| formula | space group | system | functional | result |
|---|---|---|---|---|
| BaCeO2(O2) | P42/mmc | - | DFT (r2SCAN) | cell volume per atom 15.5 Å3/atom |
| rhombohedral Ni$_{3}$Ga$_{2}$Si$_{3}$(11$\bar{2}$0) surface | R$\bar{3}$m | without spin polarization | DFT (r2SCAN) | electron work function 4.84 eV |